Computed values

Q: What does HISS give for V_O with NH added, near the amorphous HfO2/amorphous In2O3 interface (at a depth of 1.0 Å in amorphous HfO2 from interface 1) (remark: one site in one model; a metastable level in HSE06; the passivant doesn't stay bonded at the defect; the defect moves or rebonds away from this site; a nearby site is lower; a lower state of another sort isn't counted; includes a wider rearrangement of the stack; its depth differs with its charge; the same calculation in HSE06 missed its lab check)?
A: The defect level (+5/+4) above E_V of a-In2O3 is 2.46 eV and the defect level (+4/+3) above E_V of a-In2O3 is 2.16 eV.